Computed values

Q: What does HSE06 give for Zn substituting for Ga in CaRh2GaGe (I4mm) (1 in 5)?
A: The density of states within about 0.4 eV of the Fermi level is 0.332 states/eV per atom.

Task: estimate the N12 result for a substitutional Ag impurity at the Ir site (site 2 of 3) in V$_{3}$Ir$_{5}$ (Amm2, no. 38) (on 1 of 20 sublattice sites).
Answer: density of states within about 0.4 eV of the Fermi level 0.889 states/eV per atom

Q: What does LDA give for a neutral Cu vacancy in CaCuO2 (Cmcm) (32-atom cell)?
A: The density of states within about 0.4 eV of the Fermi level is 0.138 states/eV per atom.

Q: What does PBEsol give for Si substituting for Ga (site 2 of 3) in Ba2Au3Ga4Ge (C222) (1 in 12)?
A: The density of states within about 0.4 eV of the Fermi level is 0.471 states/eV per atom.

Q: What does MS0 give for a neutral Pd monovacancy in TaPdCu$_{4}$ (F-43m, no. 216) (periodic cell with 24 atoms)?
A: The density of states within about 0.4 eV of the Fermi level is 0.478 states/eV per atom.

Task: estimate the HSE06 result for Au substituting for Ir (site 2 of 2) in WFeIr6 (P4/mmm) (1 in 24).
Answer: density of states within about 0.4 eV of the Fermi level 0.360 states/eV per atom, net spin moment of the cell 0.000 μB and largest spin moment on one atom 3.749 μB

Task: estimate the r²SCAN+D4 result for BaZn$_{5}$ (Cmcm, no. 63).
Answer: density of states within about 0.4 eV of the Fermi level 0.374 states/eV per atom

Q: What does r²SCAN give for Sr$_{2}$Cu (C2/m, no. 12)?
A: The density of states within about 0.4 eV of the Fermi level is 0.800 states/eV per atom.

Task: estimate the HSE06 result for SrMg$_{2}$Zn$_{2}$Ge$_{2}$ (R-3m, no. 166).
Answer: density of states within about 0.4 eV of the Fermi level 0.164 states/eV per atom

Task: estimate the r²SCAN result for Ba3Mg2In7 (C2/m).
Answer: density of states within about 0.4 eV of the Fermi level 0.431 states/eV per atom

Task: estimate the r²SCAN result for Au substituting for Rh in TiTaNbRh (P4mm) (25% Au).
Answer: density of states within about 0.4 eV of the Fermi level 0.791 states/eV per atom

Task: estimate the PBEsol result for a substitutional Mn impurity at the Ti site (12-fold site) in Ti$_{5}$Te$_{4}$ (I4/m, no. 87) (20% Mn-doped).
Answer: density of states within about 0.4 eV of the Fermi level 0.757 states/eV per atom, spin polarisation near the Fermi level 7.49 %, net spin moment of the cell 1.608 μB and largest spin moment on one atom 2.092 μB

Task: estimate the PBEsol result for alpha-Ti (P63/mmc).
Answer: density of states within about 0.4 eV of the Fermi level 1.320 states/eV per atom

Q: What does PBEsol give for a neutral Rh vacancy in Mg4Rh2PtAu (R-3m) (32-atom cell)?
A: The density of states within about 0.4 eV of the Fermi level is 0.314 states/eV per atom.

Task: estimate the r²SCAN result for a substitutional N impurity at the O site in NaPt$_{3}$O$_{4}$ (Pm-3n, no. 223) (on 1 of 16 sublattice sites).
Answer: density of states within about 0.4 eV of the Fermi level 0.240 states/eV per atom

Q: What does PBEsol give for a neutral Ga-on-Al antisite (next to 1 As and 5 P) in GaAl$_{6}$P$_{3}$As$_{4}$ (P-1, no. 2) (periodic cell with 28 atoms)?
A: The density of states within about 0.4 eV of the Fermi level is 0.376 states/eV per atom.